{"compound": "BaMg₂Si₂O₇", "space_group": "C2/c, monoclinic", "system": "+2% strain applied along the [100] axis", "method": "r2SCAN meta-GGA", "static dielectric constant": 9}